Relaxed structures from a DFT study of As on Si's site at the C core of the Lomer edge dislocation in SiC (F-43m)

They can include metastable forms and reference structures, such as a clean host or a free molecule. Learned potentials proposed many of the starting structures, and made any amorphous part.

The defect in the dipole's cell (AsC280Si279, charge +1), relaxed in r2SCAN:
560
Lattice="15.3561 -15.482 -1.5404 15.3562 15.482 1.5401 0 0 12.3218" pbc="T T T"
Si 15.315 -13.823 0
C 13.917 -12.654 0
C 16.971 -12.725 0
Si 15.749 -9.394 0
Si 18.832 -9.441 0
Si 12.734 -9.32 0
Si 9.726 -9.208 0
C 20.433 -8.352 0
C 14.276 -8.266 0
C 17.314 -8.304 0
C 8.187 -8.195 0
C 11.27 -8.208 0
Si 6.648 -5.161 0
Si 9.724 -5.161 0
Si 12.733 -5.068 0
Si 15.731 -4.983 0
Si 18.822 -4.943 0
Si 21.967 -4.878 0
Si 25.121 -4.881 0
C 8.187 -4.176 0
C 5.177 -4.058 0
C 11.196 -4.059 0
C 14.163 -3.906 0
C 17.215 -3.859 0
C 20.34 -3.79 0
C 26.748 -3.792 0
C 23.543 -3.693 0
Si 7.038 -1.04 0
Si 9.337 -1.039 0
Si 4.179 -0.679 0
Si 12.198 -0.676 0
Si 1.126 -0.586 0
Si 15.25 -0.58 0
Si 18.355 -0.513 0
Si 28.731 -0.52 0
Si 21.549 -0.364 0
Si 25.534 -0.368 0
C 15.068 -14.907 1.54
Si 14.071 -11.567 1.537
Si 17.129 -11.633 1.537
C 18.761 -10.56 1.54
C 15.665 -10.493 1.538
C 12.677 -10.376 1.54
Si 8.185 -7.183 1.54
Si 11.269 -7.186 1.539
Si 14.285 -7.19 1.535
Si 17.328 -7.185 1.534
Si 20.438 -7.201 1.539
Si 23.546 -7.208 1.54
C 6.64 -6.176 1.54
C 9.734 -6.176 1.54
C 12.777 -6.118 1.54
C 15.787 -6.081 1.54
C 18.868 -6.073 1.54
C 21.989 -6.035 1.54
Si 8.187 -3.174 1.54
Si 5.25 -3.017 1.54
Si 11.123 -3.014 1.54
Si 14.04 -2.818 1.539
Si 17.096 -2.754 1.539
Si 20.257 -2.663 1.54
Si 26.83 -2.669 1.54
Si 23.542 -2.538 1.54
C 6.771 -2.048 1.54
C 9.603 -2.048 1.54
C 3.929 -1.758 1.54
C 12.445 -1.758 1.54
C 15.464 -1.67 1.54
C 18.56 -1.611 1.54
C 28.528 -1.613 1.54
C 21.771 -1.48 1.54
C 25.315 -1.482 1.54
Si 6.239 1.435 1.54
Si 10.144 1.434 1.54
Si 3.052 1.596 1.54
Si 13.329 1.598 1.54
Si 16.418 1.663 1.54
Si 19.438 1.759 1.54
Si 27.647 1.754 1.54
Si 22.254 2.086 1.54
Si 24.831 2.083 1.54
C 8.187 2.408 1.54
C 4.781 2.656 1.54
C 11.596 2.655 1.54
C 14.763 2.757 1.54
C 17.816 2.83 1.54
C 20.701 3.048 1.54
C 26.387 3.046 1.54
C 23.544 3.321 1.54
Si 6.625 5.945 1.54
Si 9.755 5.944 1.54
Si 12.904 6.038 1.54
Si 15.984 6.084 1.54
Si 18.993 6.163 1.54
Si 22 6.275 1.54
C 8.188 7.11 1.54
C 11.299 7.128 1.54
C 14.417 7.177 1.54
C 17.454 7.217 1.54
C 20.46 7.275 1.54
Si 18.996 10.41 1.54
Si 12.911 10.532 1.54
Si 15.999 10.492 1.54
C 14.516 11.621 1.54
C 17.567 11.576 1.54
Si 15.314 -13.828 3.079
C 13.916 -12.657 3.077
C 16.97 -12.726 3.078
Si 15.751 -9.384 3.051
Si 18.836 -9.441 3.076
Si 12.732 -9.321 3.076
Si 9.725 -9.208 3.08
C 20.433 -8.352 3.08
C 14.276 -8.265 3.079
C 17.315 -8.303 3.079
C 8.187 -8.195 3.081
C 11.27 -8.208 3.08
Si 6.647 -5.161 3.08
Si 9.723 -5.16 3.08
Si 12.732 -5.067 3.077
Si 15.731 -4.98 3.075
Si 18.823 -4.941 3.077
Si 21.968 -4.878 3.08
Si 25.121 -4.881 3.08
C 8.187 -4.176 3.08
C 5.177 -4.058 3.08
C 11.195 -4.058 3.081
C 14.163 -3.906 3.08
C 17.215 -3.859 3.08
C 20.34 -3.789 3.08
C 26.747 -3.792 3.08
C 23.543 -3.693 3.08
Si 7.038 -1.04 3.08
Si 9.337 -1.038 3.08
Si 4.179 -0.679 3.08
Si 12.198 -0.676 3.08
Si 1.126 -0.586 3.08
Si 15.25 -0.58 3.08
Si 18.355 -0.513 3.08
Si 28.731 -0.52 3.08
Si 21.549 -0.364 3.08
Si 25.534 -0.368 3.08
C 5.898 0.378 3.08
C 10.479 0.376 3.08
C 2.8 0.515 3.08
C 13.577 0.514 3.08
C 16.665 0.576 3.081
C 19.762 0.673 3.081
C 27.326 0.671 3.08
C 22.725 1.068 3.08
C 24.362 1.067 3.08
Si 8.191 3.576 3.08
Si 4.912 3.76 3.08
Si 11.47 3.76 3.08
Si 14.609 3.85 3.081
Si 17.658 3.918 3.081
Si 20.608 4.1 3.08
Si 26.475 4.098 3.08
Si 23.542 4.287 3.08
C 6.597 4.783 3.08
C 9.779 4.782 3.08
C 12.972 4.92 3.08
C 16.067 4.992 3.081
C 19.054 5.108 3.081
C 22.013 5.269 3.081
C 25.074 5.269 3.08
Si 11.297 8.277 3.081
Si 14.406 8.288 3.081
Si 17.444 8.285 3.08
Si 20.457 8.295 3.08
C 9.743 9.446 3.081
C 12.864 9.406 3.081
C 15.943 9.399 3.081
C 18.953 9.364 3.081
Si 14.635 12.721 3.081
Si 17.691 12.659 3.08
C 16.267 13.811 3.081
C 15.068 -14.907 4.621
Si 17.15 -11.653 4.615
Si 14.049 -11.588 4.616
C 18.763 -10.561 4.62
C 15.668 -10.514 4.586
C 12.677 -10.377 4.62
Si 8.184 -7.182 4.62
Si 11.266 -7.185 4.618
Si 14.282 -7.176 4.597
Si 17.332 -7.17 4.596
Si 20.441 -7.202 4.618
Si 23.546 -7.208 4.62
C 6.64 -6.176 4.621
C 9.733 -6.176 4.621
C 12.774 -6.117 4.621
C 15.788 -6.08 4.62
C 18.87 -6.072 4.621
C 21.989 -6.036 4.621
Si 8.187 -3.174 4.621
Si 5.25 -3.017 4.621
Si 11.123 -3.014 4.62
Si 14.04 -2.818 4.62
Si 17.096 -2.754 4.62
Si 20.256 -2.663 4.62
Si 26.83 -2.669 4.621
Si 23.542 -2.538 4.621
C 6.771 -2.048 4.62
C 9.603 -2.048 4.621
C 3.929 -1.758 4.621
C 12.445 -1.758 4.621
C 15.465 -1.67 4.621
C 18.559 -1.611 4.621
C 28.528 -1.613 4.62
C 21.771 -1.48 4.621
C 25.315 -1.482 4.62
Si 6.24 1.434 4.62
Si 10.144 1.434 4.621
Si 3.054 1.593 4.619
Si 13.329 1.598 4.621
Si 16.418 1.663 4.621
Si 19.438 1.759 4.621
Si 27.643 1.751 4.619
Si 22.253 2.085 4.621
Si 24.83 2.083 4.62
C 8.187 2.408 4.62
C 4.781 2.655 4.62
C 11.597 2.654 4.621
C 14.763 2.757 4.621
C 17.816 2.83 4.621
C 20.701 3.048 4.621
C 26.386 3.046 4.62
C 23.544 3.321 4.621
Si 6.627 5.945 4.62
Si 9.755 5.944 4.62
Si 12.904 6.038 4.621
Si 15.984 6.084 4.621
Si 18.993 6.163 4.621
Si 22 6.275 4.62
C 8.188 7.11 4.621
C 11.299 7.128 4.621
C 14.417 7.177 4.621
C 17.454 7.217 4.621
C 20.46 7.275 4.621
Si 18.996 10.41 4.621
Si 12.911 10.532 4.621
Si 15.999 10.492 4.621
C 14.516 11.621 4.621
C 17.566 11.576 4.621
Si 15.314 -13.829 6.161
C 13.916 -12.658 6.161
C 16.972 -12.724 6.161
Si 18.861 -9.455 6.161
As 15.753 -9.399 6.161
Si 12.707 -9.333 6.161
Si 9.721 -9.208 6.161
C 20.435 -8.35 6.161
C 17.351 -8.28 6.161
C 8.186 -8.194 6.161
C 11.267 -8.205 6.161
C 14.246 -8.245 6.161
Si 6.648 -5.161 6.161
Si 9.723 -5.16 6.161
Si 12.732 -5.066 6.161
Si 15.731 -4.98 6.161
Si 18.822 -4.941 6.161
Si 21.967 -4.878 6.161
Si 25.121 -4.881 6.161
C 8.187 -4.176 6.161
C 5.177 -4.058 6.161
C 11.196 -4.058 6.161
C 14.164 -3.906 6.161
C 17.215 -3.859 6.161
C 20.339 -3.79 6.161
C 26.747 -3.792 6.161
C 23.543 -3.694 6.161
Si 7.038 -1.04 6.161
Si 9.337 -1.039 6.161
Si 4.179 -0.679 6.161
Si 12.198 -0.676 6.161
Si 1.126 -0.587 6.161
Si 15.25 -0.581 6.161
Si 18.355 -0.513 6.161
Si 28.73 -0.521 6.161
Si 21.549 -0.364 6.161
Si 25.532 -0.369 6.161
C 5.898 0.378 6.161
C 10.479 0.376 6.161
C 2.8 0.515 6.161
C 13.577 0.514 6.161
C 16.665 0.576 6.161
C 19.762 0.673 6.161
C 27.326 0.67 6.16
C 22.724 1.068 6.161
C 24.361 1.066 6.161
Si 8.192 3.575 6.161
Si 4.918 3.757 6.16
Si 11.47 3.76 6.161
Si 14.609 3.85 6.161
Si 17.657 3.918 6.161
Si 20.607 4.1 6.161
Si 26.47 4.094 6.16
Si 23.541 4.286 6.161
C 6.598 4.783 6.161
C 9.779 4.782 6.161
C 12.972 4.92 6.161
C 16.067 4.992 6.161
C 19.054 5.108 6.161
C 22.013 5.27 6.161
C 25.074 5.269 6.161
Si 11.297 8.277 6.161
Si 14.406 8.288 6.161
Si 17.444 8.285 6.161
Si 20.457 8.295 6.161
C 9.743 9.446 6.161
C 12.864 9.406 6.161
C 15.943 9.399 6.161
C 18.953 9.364 6.161
Si 14.635 12.721 6.161
Si 17.691 12.659 6.161
C 16.267 13.811 6.161
C 15.068 -14.907 7.701
Si 17.15 -11.653 7.707
Si 14.049 -11.588 7.706
C 18.763 -10.56 7.702
C 15.668 -10.514 7.736
C 12.677 -10.377 7.702
Si 8.184 -7.182 7.702
Si 11.266 -7.185 7.704
Si 14.282 -7.176 7.725
Si 17.332 -7.17 7.726
Si 20.441 -7.202 7.704
Si 23.546 -7.208 7.702
C 6.64 -6.176 7.701
C 9.733 -6.176 7.701
C 12.774 -6.117 7.701
C 15.788 -6.08 7.702
C 18.87 -6.072 7.701
C 21.989 -6.036 7.701
Si 8.187 -3.174 7.701
Si 5.25 -3.017 7.701
Si 11.123 -3.014 7.701
Si 14.04 -2.818 7.702
Si 17.096 -2.754 7.702
Si 20.256 -2.663 7.701
Si 26.83 -2.67 7.701
Si 23.542 -2.538 7.701
C 6.771 -2.048 7.701
C 9.603 -2.048 7.701
C 3.929 -1.758 7.701
C 12.445 -1.759 7.701
C 15.465 -1.67 7.701
C 18.559 -1.611 7.701
C 28.528 -1.613 7.701
C 21.771 -1.48 7.701
C 25.314 -1.482 7.701
Si 6.241 1.433 7.701
Si 10.145 1.434 7.701
Si 3.056 1.592 7.701
Si 13.329 1.598 7.701
Si 16.418 1.663 7.701
Si 27.64 1.748 7.701
Si 19.438 1.759 7.701
Si 22.253 2.085 7.701
Si 24.829 2.082 7.701
C 8.188 2.408 7.701
C 4.783 2.655 7.701
C 11.597 2.654 7.701
C 14.764 2.757 7.701
C 17.816 2.83 7.701
C 20.701 3.048 7.701
C 26.386 3.045 7.701
C 23.544 3.322 7.701
Si 6.631 5.943 7.701
Si 9.756 5.943 7.701
Si 12.904 6.038 7.701
Si 15.984 6.084 7.701
Si 18.993 6.163 7.701
Si 21.999 6.275 7.701
C 8.188 7.11 7.701
C 11.299 7.128 7.701
C 14.417 7.177 7.701
C 17.454 7.217 7.701
C 20.46 7.275 7.701
Si 18.996 10.41 7.701
Si 12.91 10.532 7.701
Si 15.999 10.492 7.701
C 14.516 11.621 7.701
C 17.566 11.576 7.701
Si 15.314 -13.827 9.243
C 13.916 -12.657 9.245
C 16.97 -12.726 9.244
Si 18.836 -9.441 9.246
Si 12.732 -9.321 9.246
Si 9.725 -9.208 9.243
C 20.433 -8.352 9.242
C 14.276 -8.265 9.243
C 17.315 -8.303 9.243
C 8.187 -8.195 9.242
C 11.27 -8.208 9.242
Si 6.648 -5.161 9.242
Si 9.723 -5.16 9.242
Si 12.732 -5.067 9.245
Si 15.731 -4.98 9.247
Si 18.823 -4.941 9.245
Si 21.968 -4.878 9.242
Si 25.121 -4.881 9.242
C 8.187 -4.176 9.241
C 5.177 -4.058 9.241
C 11.195 -4.058 9.241
C 14.163 -3.906 9.242
C 17.215 -3.859 9.242
C 20.34 -3.789 9.241
C 26.747 -3.792 9.241
C 23.543 -3.693 9.241
Si 7.038 -1.04 9.241
Si 9.337 -1.039 9.242
Si 4.179 -0.679 9.242
Si 12.198 -0.676 9.242
Si 1.126 -0.587 9.242
Si 15.25 -0.581 9.242
Si 18.355 -0.513 9.242
Si 28.731 -0.521 9.242
Si 21.549 -0.364 9.242
Si 25.532 -0.369 9.242
C 5.898 0.378 9.241
C 10.479 0.376 9.242
C 2.8 0.515 9.242
C 13.577 0.514 9.241
C 16.665 0.576 9.241
C 19.762 0.673 9.241
C 27.326 0.67 9.242
C 22.724 1.069 9.241
C 24.361 1.066 9.242
Si 8.192 3.575 9.242
Si 4.918 3.757 9.243
Si 11.47 3.76 9.242
Si 14.609 3.85 9.242
Si 17.657 3.918 9.241
Si 20.607 4.1 9.242
Si 26.47 4.094 9.243
Si 23.541 4.286 9.242
C 6.598 4.783 9.242
C 9.779 4.782 9.242
C 12.972 4.92 9.242
C 16.067 4.992 9.241
C 19.054 5.108 9.241
C 22.013 5.27 9.241
C 25.074 5.269 9.241
Si 11.297 8.277 9.242
Si 14.406 8.288 9.242
Si 17.444 8.285 9.241
Si 20.457 8.295 9.241
C 9.743 9.446 9.242
C 12.864 9.406 9.241
C 15.943 9.399 9.241
C 18.953 9.364 9.241
Si 14.635 12.72 9.242
Si 17.691 12.659 9.241
C 16.267 13.811 9.241
Si 15.751 -9.384 9.271
C 15.068 -14.907 10.782
Si 14.071 -11.567 10.785
Si 17.129 -11.633 10.785
C 18.761 -10.56 10.782
C 15.665 -10.493 10.784
C 12.677 -10.376 10.782
Si 8.185 -7.183 10.782
Si 11.269 -7.186 10.783
Si 14.285 -7.19 10.787
Si 17.328 -7.185 10.787
Si 20.438 -7.201 10.783
Si 23.546 -7.208 10.782
C 6.64 -6.176 10.782
C 9.734 -6.176 10.782
C 12.777 -6.118 10.782
C 15.787 -6.081 10.782
C 18.868 -6.073 10.782
C 21.989 -6.035 10.782
Si 8.187 -3.174 10.782
Si 5.25 -3.017 10.782
Si 11.123 -3.015 10.782
Si 14.04 -2.818 10.782
Si 17.096 -2.754 10.783
Si 20.257 -2.663 10.782
Si 26.83 -2.669 10.782
Si 23.542 -2.538 10.782
C 6.771 -2.048 10.782
C 9.603 -2.048 10.782
C 3.929 -1.758 10.782
C 12.445 -1.758 10.782
C 15.464 -1.67 10.782
C 18.56 -1.611 10.782
C 28.528 -1.613 10.782
C 21.771 -1.48 10.782
C 25.315 -1.482 10.782
Si 6.24 1.434 10.782
Si 10.144 1.434 10.782
Si 3.054 1.593 10.784
Si 13.329 1.598 10.782
Si 16.418 1.663 10.782
Si 19.438 1.759 10.782
Si 27.643 1.751 10.783
Si 22.253 2.085 10.782
Si 24.83 2.083 10.782
C 8.187 2.408 10.782
C 4.781 2.655 10.782
C 11.597 2.655 10.782
C 14.763 2.757 10.782
C 17.816 2.83 10.782
C 20.701 3.048 10.782
C 26.386 3.046 10.782
C 23.544 3.321 10.782
Si 6.627 5.945 10.783
Si 9.755 5.944 10.782
Si 12.904 6.038 10.782
Si 15.984 6.084 10.782
Si 18.993 6.163 10.782
Si 22 6.275 10.782
C 8.188 7.11 10.782
C 11.299 7.128 10.782
C 14.417 7.177 10.782
C 17.454 7.217 10.782
C 20.46 7.275 10.782
Si 18.996 10.41 10.782
Si 12.911 10.532 10.782
Si 15.999 10.492 10.782
C 14.516 11.621 10.782
C 17.566 11.576 10.782
C 5.898 0.378 12.322
C 10.479 0.376 12.322
C 2.8 0.515 12.322
C 13.577 0.514 12.322
C 16.665 0.576 12.322
C 19.762 0.673 12.322
C 27.326 0.671 12.323
C 22.725 1.069 12.322
C 24.362 1.067 12.322
Si 8.191 3.576 12.322
Si 4.912 3.76 12.323
Si 11.47 3.76 12.322
Si 14.609 3.85 12.322
Si 17.658 3.918 12.322
Si 20.608 4.1 12.322
Si 26.475 4.098 12.323
Si 23.542 4.287 12.322
C 6.597 4.783 12.322
C 9.779 4.782 12.322
C 12.972 4.92 12.322
C 16.067 4.992 12.322
C 19.054 5.108 12.322
C 22.013 5.269 12.322
C 25.074 5.269 12.322
Si 11.297 8.277 12.322
Si 14.406 8.288 12.322
Si 17.444 8.285 12.322
Si 20.457 8.295 12.322
C 9.743 9.446 12.322
C 12.864 9.406 12.322
C 15.943 9.399 12.322
C 18.953 9.364 12.322
Si 14.635 12.721 12.322
Si 17.691 12.659 12.322
C 16.267 13.811 12.322
